Calculated properties

At the optB88-vdW level, AlGaW<sub>4</sub>C<sub>2</sub> (space group P-6m2) (remark: doubtful: it includes the strain energy of another functional's geometry) shows a formation energy of 0.04 eV per atom.
At the GGA-PBEsol level, NaLiClI (space group P4/mmm) shows a formation energy of -1.58 eV per atom.
At the GGA-PBE level, a 2D slab of ReSSe shows a formation energy of -0.14 eV per atom.
At the PET-OMat-S (machine-learned potential) level, MnPt<sub>2</sub>Co<sub>3</sub> (space group P4/mmm) shows a formation energy of -0.04 eV per atom.
According to r²SCAN, NbTaLi<sub>2</sub>O<sub>6</sub> (space group R-3) (remark: doubtful: it includes the strain energy of another functional's geometry) has a formation energy of -2.90 eV per atom.
At the MACE-MPA-0 (machine-learned potential) level, HfZrGe2S8 (space group P2) shows a formation energy of -0.76 eV per atom.
According to LAK, PtNi<sub>4</sub>Ge<sub>3</sub> (space group Pm) (remark: doubtful: it includes the strain energy of another functional's geometry) has a formation energy of -0.06 eV per atom.
According to r²SCAN, HfSiC<sub>2</sub> (space group P6<sub>3</sub>mc) has a formation energy of -0.13 eV per atom.
According to LDA, Cr<sub>4</sub>ZnCuO<sub>8</sub> (space group I-4m2) (remark: doubtful: it includes the strain energy of another functional's geometry) has a formation energy of -2.06 eV per atom.
In experiments on SiO2 (P3221), the formation enthalpy is -910.9 kJ/mol (low quartz (α-quartz), 298 K). At the PW91 level, alpha-quartz silicon dioxide (remark: doubtful: it includes the strain energy of another functional's geometry) shows a formation energy of -2.73 eV per atom.
According to LDA, Nb<sub>2</sub>LiNaO<sub>6</sub> (space group R3) has a formation energy of -2.89 eV per atom.
At the PET-OMAD-S (machine-learned potential) level, YScB2N4 (space group P4/mmm) shows a formation energy of 0.04 eV per atom.
At the PET-MAD-S 1.6 (machine-learned potential) level, SnGe<sub>2</sub>Te<sub>3</sub> (space group I4/mmm) shows a formation energy of -0.08 eV per atom.
According to GGA-PBEsol, RhLaGe<sub>3</sub> (space group I4mm) has a formation energy of -0.82 eV per atom.
At the LDA level, Al<sub>4</sub>BaSi<sub>3</sub> (space group P4/mmm) (remark: doubtful: it includes the strain energy of another functional's geometry) shows a formation energy of -0.13 eV per atom.
According to LDA, niobium-germanium (space group Pm-3m) (remark: doubtful: it includes the strain energy of another functional's geometry) has a formation energy of -0.22 eV per atom.
At the LDA level, TiSnSr<sub>2</sub>O<sub>6</sub> (space group I4/m) (remark: doubtful: it includes the strain energy of another functional's geometry) shows a formation energy of -3.06 eV per atom.
According to PBE+D3(BJ), beta-Hg<sub>3</sub>K<sub>2</sub>Ge<sub>2</sub>S<sub>8</sub> (remark: doubtful: it includes the strain energy of another functional's geometry) has a formation energy of -0.64 eV per atom.
At the r²SCAN level, AgRbBr<sub>2</sub> (space group P-3m1) (remark: doubtful: it includes the strain energy of another functional's geometry) shows a formation energy of -1.25 eV per atom.
At the PET-OMAD-S (machine-learned potential) level, Ti2SSe3 (space group P-3m1) (P-3m1 order with 25% unlike pairs) (remark: doubtful: it includes the strain energy of another functional's geometry) shows a formation energy of -1.20 eV per atom.
According to r²SCAN, Ir<sub>2</sub>Pd<sub>2</sub>GeSi (space group P-6m2) has a formation energy of -0.15 eV per atom.
According to GGA-PBEsol, Li<sub>6</sub>Cl<sub>5</sub>I (space group Cmmm) has a formation energy of -1.75 eV per atom.
According to GGA-PBEsol, In2GaP3 (space group Cm) has a formation energy of -0.25 eV per atom.
According to r²SCAN, Cs2InTiH6 (space group Fm-3m) (remark: doubtful: it includes the strain energy of another functional's geometry) has a formation energy of -0.07 eV per atom.
At the GGA-PBEsol level, Zr<sub>2</sub>HfSn<sub>3</sub>O<sub>9</sub> (space group Cmmm) shows a formation energy of -2.48 eV per atom.
At the LDA level, YGeSbTe<sub>4</sub> (space group I-4m2) (remark: doubtful: it includes the strain energy of another functional's geometry) shows a formation energy of -0.45 eV per atom.
According to WC, Zn<sub>5</sub>HgSe<sub>3</sub>Te<sub>3</sub> (space group P3m1) has a formation energy of -0.35 eV per atom.
At the GGA-PBE level, Al<sub>2</sub>Ga<sub>2</sub>PSb<sub>3</sub> (space group Pm) shows a formation energy of -0.20 eV per atom.
According to PET-OMat-S (machine-learned potential), NiCu4 (space group R-3m) has a formation energy of 0.00 eV per atom.
At the r²SCAN+D3(BJ) level, TaAlCa<sub>2</sub>O<sub>6</sub> (space group P4/mmm) shows a formation energy of -3.32 eV per atom.
At the optB88-vdW level, VGaMg<sub>2</sub>P<sub>4</sub> (space group I-4) shows a formation energy of -0.38 eV per atom.
At the LDA level, MoHfSi<sub>2</sub> (space group Pmm2) shows a formation energy of -0.40 eV per atom.